First-principles data

monoclinic Pd$_2$Au$_8$Al intermetallic (C2/m) by EAM (force field) (remark: without LO-TO splitting) => top zone-centre optical mode 218 1/cm
orthorhombic RbAlS$_2$ (rubidium aluminum sulfide) (Ama2) by DFT (PBEsol) (remark: without LO-TO splitting) => top zone-centre optical mode 528 1/cm
hexagonal La$_2$AsSb (P6$_3$/mmc) by DFT (PBEsol) (remark: without LO-TO splitting) => top zone-centre optical mode 165 1/cm
tetragonal RhCu$_4$Al$_5$ intermetallic (P4/m) by DFT (PBEsol) (remark: without LO-TO splitting) => top zone-centre optical mode 370 1/cm